Simulation summary

spinel zinc gallium oxide, carriers: electrons / a model fitted to full electron-phonon transport (PBEsol, on bands fitted to HSE06's) / n-type PF_max (averaged over directions, model fitted to full electron-phonon matrix elements) 5.7 μW/(cm K²)